Computed values

wurtzite GaN containing 8.33 at.% scandium relative to total cations (uniform switching path through layered-hexagonal, (0001) film, ε_biax = -3%, one quasirandom Ga44Sc4N48 cell) was studied in HSE06 on r2SCAN+rVV10 geometries, where its theoretical energy band gap (at the transition state) equals 2.98 eV.

MoF2* + H* → MoF* + HF* on Mo(321) was studied in optB88-vdW//rev-vdW-DF2 (remark: the same calculation in rev-vdW-DF2 missed its lab check; the path may rise further; only an estimate, as no saddle converged), where its activation barrier with respect to the separately adsorbed reactants equals 2.09 eV.

WAl5(10-11) (P6322, #182) (outer planes as cut: Al/Al/Al/Al at depths of 0.0/0.3/0.6/0.9 Å, number 2 by rising energy of 2 such terminations, which differ deeper down) was studied in optB88-vdW//rev-vdW-DF2 (remark: not checked against measurements), where its work function equals 4.73 eV.

the reactant complex of the gas-phase protolysis CuCl + HCOOH → Cu(HCOO) + HCl (singlet) was studied in r2SCAN-D4//ωB97X-D3(BJ) (remark: not checked against measurements), where its enthalpy change from the free reactants at 298 K equals -144.7 kJ/mol.

Within HSE06 at r2SCAN's lattice, the C_Si-C_i complex in silicon (charge 0, D2d symmetry, local vibrational mode: the 3rd highest of 3) (remark: the ground state's spin is unsure) is found to have a harmonic frequency calculated in the 64-atom host supercell with one k-point of 557 1/cm.

beryllium- and silicon-codoped wurtzite AlN, with 8.33% and 8.33% of cation sites occupied, respectively (no applied stress, one SQS realization with cell contents Al40Be4Si4N48) was studied in DFT (LDA) (remark: not checked against measurements), where its a-axis lattice parameter equals 3.056 Å and its lattice constant c equals 4.891 Å.

The reaction Si-O + H2O → Si-OH + H-O of one molecule with one Si-O bond in densified a-SiO2 (attack on Si bonded to 4 O, cleaving one typical 1.63 Å bond to O that bridges 2 Si at 131°) was studied in r2SCAN+rVV10 (remark: this method missed its lab check on reaction energies; the glass is a bond-switching model; the attacked bond doesn't fully break), where its energy change on reaction, starting from the free gas and the gas-free glass (negative when favoured) equals 0.69 eV.

Within DFT-PBEsol, Re on W's site in W (Im-3m) (remark: this method missed its lab check) is found to have a hydrostatic strain-induced shift in formation energy at ΔV/V = -1.5% of -33 meV, a hydrostatic strain-induced shift in formation energy at ΔV/V = +1.5% of 32 meV, a change in defect formation energy at -2% biaxial strain in the (110) plane of -57 meV, a change in defect formation energy at +2% biaxial strain in the (110) plane of 47 meV, a ΔEf at -1% strain under uniaxial stress along [100] of -12 meV and a ΔEf at +1% strain under uniaxial stress along [100] of 7 meV.

an In dangling bond (backed by two As and two O) near the interface of Al2O3 on In-terminated InAs(001) (1.0 Å into the InAs from interface 1, the upper cation-terminated (001) face of InAs against Al2O3, total charge 0, reaction: In• + H2 → In-H + H) was studied in LC-ωPBE + transition-state theory with a kT/h prefactor (remark: one path at one site in one model; the released atom ends up bonded, not free; may include a change elsewhere in the stack; a carrier stays in the bands, so the reacting atoms have another charge; not checked against measurements), where its log₁₀ of the forward reaction rate (s⁻¹) including zero-point energy at 125 °C equals -5.0, its log₁₀ of the forward reaction rate (s⁻¹) including zero-point energy at 400 °C equals 2.5, its log10 k_−1 (k_−1 in s⁻¹, reverse step, ZPE-corrected) at 125 °C equals -3.1 and its log10 k_−1 (k_−1 in s⁻¹, reverse step, ZPE-corrected) at 400 °C equals 3.7.

Within hybrid DFT (HSE06), interstitial Be in beta-Ga2O3 (C2/m) (in the lowest form on its migration path) (remark: not checked against measurements) is found to have a minimum principal component of the elastic dipole tensor, charge state +2, Fermi level at the valence band maximum (positive for expansion) of -1.6 eV, a middle eigenvalue of the elastic dipole tensor, charge state +2, EF at the valence band maximum (positive for lattice expansion) of 3.0 eV and a highest elastic dipole principal value for the defect with charge +2, Fermi level at the top of the valence band (expansion positive) of 9.4 eV.

decomposition of adsorbed Co(CO)2(NO) to adsorbed Co(CO)(NO) and adsorbed CO on the Co(0001) surface was studied in harmonic transition-state theory on r2SCAN+rVV10//rev-vdW-DF2 (remark: the same calculation in rev-vdW-DF2 missed its lab check on barriers; a ligand is bound by another atom than usual), where its log10 of the backward rate constant in site⁻¹ s⁻¹ at 300 °C and unit coverages equals 7.7.

anatase TiO2 (112) (bulk I41/amd, free-standing slab, 6 cation layers) (O → 2 Cl substitution, 1 per 29 Å² on each side) was studied in r2SCAN on r2SCAN+rVV10 geometries (remark: not checked against measurements), where its surface formation energy (mean of both faces, relative to the crystal and free HCl and H2O at 0 K) equals 0.58 J/m2, its reaction energy relative to the bare film per O replaced by 2 Cl, consuming HCl and releasing H2O (negative if favorable) equals -0.743 eV and its absolute vacuum-level difference between the two surfaces equals 0.00 eV.

Within ωB97M-V/SMD//B3LYP-D4, Si-Si bond cleavage in SiH2F-SiH3 (a cluster model of silicon) by HF2⁻ in aqueous solution (3 extra explicit H2O, [etchant] = 1 M, associative pathway) (remark: this method missed its lab check; no saddle was found, so a constrained structure stands in for it) is found to have a ΔE‡_el (separated reactants → TS1, Si-F bond formation) of -20.5 kJ/mol.

AgCd (Pm-3m, #221) was studied in TASK (remark: not checked against measurements; the lattice has imaginary phonons at 295 K in one or more functionals), where its ballistic conductance per unit area across the (001) plane equals 0.834 ×10¹⁵ S/m², its ballistic conductance per unit area across the (110) plane equals 0.810 ×10¹⁵ S/m², its ballistic conductance per unit area across the (111) plane equals 0.859 ×10¹⁵ S/m² and its mean ballistic G/A, averaged over all planes equals 0.831 ×10¹⁵ S/m².

Bis(ethylcyclopentadienyl)ruthenium adsorbed on a full inhibitor layer of iodoethane (bound by EtI → C2H5* + I*; 2.7 per nm²) on bare Cu(111) surface (cell footprint 1.48 nm², gas pressure set to 10 Pa) was studied in transition-state theory on rev-vdW-DF2//r2SCAN+rVV10 (remark: not checked against measurements; with estimated vibrations), where its log10 θ_mol,eq (fractional, non-reactive) at 250 °C equals -9.0.

Within r2SCAN+rVV10 + spin-orbit coupling, Au adsorbed on free-standing single-layer 2H-WSe2 (remark: such values missed their lab check) is found to have a (+1/0) level relative to the valence band maximum of -0.22 eV, a (+1/0) level's depth below the conduction band minimum of 1.63 eV, a defect level ε(+1/0) with respect to the vacuum level of -5.31 eV, a (0/-1) level relative to the valence band maximum of 1.13 eV, a (0/-1) level's depth below the conduction band minimum of 0.29 eV and a defect level ε(0/-1) with respect to the vacuum level of -3.96 eV.

Within DFT (r2SCAN), W substituting for Si at the coincidence interface of tetragonal WSi2(110) with Ti-terminated TiN(111) (one antisite atom per 0.71 nm², matched at 4:9 surface cells, rotated by 0.2°, TiN strained by 1.2% and 0.4%) (remark: not checked against measurements; an idealized interface, with no sites tried inside the TiN; the conductor would break within itself first) is found to have a free-surface segregation energy from a substitutional site in bulk WSi2 (negative if bound) (antisite atom on the TiN fracture surface) of 0.08 eV.

The reaction HfCp(NMe2)3 → C11H22HfN3* + H* (by C-H scission; HfCp(NMe2)3 = (cyclopentadienyl)tris(dimethylamido)hafnium) at a full inhibitor layer of benzotriazole (bound by benzotriazole → C6H5N3*; 1.9 per nm²), less one molecule per cell, on bare Ru(0001) surface (surface cell area 1.57 nm²) was studied in optB88-vdW//r2SCAN+rVV10 (remark: not checked against measurements; a spectator ligand has slipped on or left its metal), where its ΔE‡ relative to the separated reactants equals -0.77 eV, its activation barrier from the adsorbed state equals 0.53 eV and its inhibitor-induced shift in transition-state energy (inhibited minus uninhibited surface, each at its best site) equals 1.40 eV.

an N dangling bond (backed by two Si) near the interface of Si3N4 on the polar faces of Al0.25Ga0.75N (1.8 Å into the amorphous Si3N4 from interface 2, the N face, (000-1), of Al0.25Ga0.75N against Si3N4, total charge 0, reaction: among the atoms of N• + H2, a step that breaks N-H and N-H and forms N-Si, N-H and Si-H) was studied in HISS (remark: one path at one site in one model; the dangling bond's spin starts on another atom; the products have a lower arrangement; not checked against measurements), where its relative energy of the final state (zero: separated neutral dangling bond and H2 gas molecule) equals -0.19 eV.

Within LC-ωPBE-D3(BJ)/SMD//B3LYP-D4, the aqueous cleavage of the In-Sb bond of In(OH)2(H2O)-SbH2 (a cluster model of InSb) by HBr (3 further explicit waters, etchant at 1 mol/L, its parts already together, direct path with no adduct) (remark: this method missed its lab check; includes the metal's uptake of water; the metal may hold too few waters) is found to have a free energy of the pre-reaction complex with respect to the isolated reactants at 25 °C of -48.8 kJ/mol, a G_rel of the first TS (H transfer) at 25 °C, referenced to the free reactants of 59.0 kJ/mol, a G(intermediate) − G(separated reactants) at 25 °C (bond intact, no new metal-bound group other than water) of 19.3 kJ/mol, a Gibbs energy of the second transition state relative to the separated reactants (In-Br forms and In-Sb breaks, 25 °C) of 40.7 kJ/mol and a Gibbs free energy change from the separated reactants to the product complex at 25 °C of -7.7 kJ/mol.

Within DFT-PBEsol, the [11-2]-oriented open step edge on the (111) face of cobalt disilicide (Co atom with 4 neighbours inside a radius of 2.76 Å, unreconstructed fluorite lattice, single-height step modelled by a stepped (375) surface, terraces 9.4 Å across capped by a whole Si-Co-Si triple layer, third most favourable edge in PBEsol with chemical potentials halfway between their limits, 4-coordinate Co as its most undercoordinated atom, 1 Si atom missing per repeat compared with the bulk and terraces) is found to have an atomic shift from the bulk-truncated position perpendicular to the vicinal plane (positive toward the vacuum) of -0.16 Å, an average relative bond-length change Δd/d_bulk of -2.9 % and an occupied d-band center relative to the Fermi level of -1.56 eV.

Within r2SCAN+rVV10//rev-vdW-DF2, the decomposition of Si3H8* into SiH3SiH2SiH2* and H* over Ni/Si-terminated NiSi(010) (lattice constants ordered b < a < c) (remark: not checked against measurements; an adsorbate has partly split) is found to have a ΔE_rxn (species adsorbed separately) of -0.74 eV.

Within DLPNO-CCSD(T)/CBS//B3LYP-D4 plus ωB97M-V/SMD solvation, Si–H bond cleavage in the silicon cluster model SiH(SiH3)2-H by NH2O⁻ in aqueous solution (3 extra explicit H2O, [etchant] = 1 M, associative pathway) (remark: this method missed its lab check; the change with temperature is unreliable) is found to have a log10 of the per-bond transition state theory rate in s⁻¹ at 80 °C in 1 M etchant of -0.8.

Within RPBE//PBE0-D3(BJ), the gas-phase reaction SiH3OCH(CH2N(CH3)2)(CH3) → CH3N(CH3)CH2C(CH3)O + SiH4 (remark: not checked against measurements) is found to have an enthalpy change for the reaction at 298 K of 85.1 kJ/mol.

Within DFT (r2SCAN), wurtzite ZnO containing 8.33 at.% beryllium relative to total cations ((0001) film, εxx = εyy = +1%, single SQS cell (Zn44Be4O48)) (remark: the same calculation in r2SCAN+rVV10 missed its lab check) is found to have a high-frequency dielectric constant perpendicular to the c axis of 4.16 and a high-frequency dielectric constant parallel to the c axis of 4.20.

a two-atom system of uncharged Br and Re in free space (lowest electronic state found, unrestricted calculation) was studied in scalar-relativistic r2SCAN, where its spin-squared expectation value ⟨S²⟩ at 1.4 Å equals 0.00, its spin-squared expectation value ⟨S²⟩ at 1.5 Å equals 2.01, its spin-squared expectation value ⟨S²⟩ at 1.6 Å equals 6.03, its spin-squared expectation value ⟨S²⟩ at 1.8 Å equals 6.04, its spin-squared expectation value ⟨S²⟩ at 2 Å equals 6.03 and its spin-squared expectation value ⟨S²⟩ at 2.2 Å equals 6.03.

monoclinic Hf0.5Zr0.5O2, space group P21/c (lattice-matched to the polar phase's (001) plane under +2% biaxial strain, own minimum-energy orientation, cation disorder from a single Hf16Zr16O64 SQS) was studied in HSE06 on r2SCAN+rVV10 geometries (remark: not checked against measurements), where its highest occupied level relative to that of the polar Pca2_1 film, aligned at the anions equals 0.07 eV and its CBM relative to the polar Pca21 film's CBM, anion-aligned equals -0.23 eV.

An isolated 0.76 nm thick (100) slab of metallic rhodium (Fm-3m, #225) (4 monolayers) was studied in DFT (r2SCAN) (remark: not checked against measurements; magnetic here, unlike the bulk, perhaps spuriously), where its energy per atom relative to the bulk crystal at 0 K equals 0.600 eV per atom and its surface excess energy based on nominal area at 0 K equals 2.66 J/m2.

An O atom (bonded to 1 H at 0.98 Å, 1 Zn at 2.13 Å and 2 In at 2.20 to 2.32 Å; bonded to the added H; 7.3 Å into the amorphous In3GaZn2O8 from the interface) at an O vacancy with added 2 H (charge +4; 5.7 Å into the amorphous In3GaZn2O8 from the interface) in a stack of non-crystalline Al2O3 layer over a non-crystalline In3GaZn2O8 underlayer was studied in hybrid DFT (HSE06) (remark: one small model of the interface; includes a wider rearrangement of the stack; the passivant doesn't stay bonded at the defect; the defect has rebonded away from its first site), where its IAO partial charge on O in the ground state equals -0.84 e.

The intrinsic SF on (111) in boron phosphide (F-43m, #216) (image separation of 45 Å) was studied in HSE06 on r2SCAN geometries, where its theoretical bandgap of the fault-free crystal equals 1.959 eV.

Within HSE06 ΔSCF, a C atom (bonded to 1 H at 1.08 Å and 3 Si at 1.86 to 1.88 Å; bonded to the added H; 3.9 Å into the 4H-SiC from the interface at the Si face (0001) of 4H-SiC) (the higher in binding energy of 2 such) at a Si vacancy with added 4 H (charge 0; 3.2 Å into the 4H-SiC from the interface at the Si face (0001) of 4H-SiC) in a stack of SiO2 on 4H-SiC(0001) and (000-1) (remark: atoms' shifts narrowly missed their lab check; one small model of the interface) is found to have a C 1s binding energy shift with respect to the average in the interior of defect-free 4H-SiC of 0.06 eV.

Ru on Hf's site in 1T-HfS2 (P-3m1) was studied in DD-RSH-CAM (remark: less sure for a partly filled d or f shell; a charge may not be stable), where its (+1/0) level relative to the valence band maximum equals 0.07 eV and its (+1/0) level's depth below the conduction band minimum equals 1.98 eV.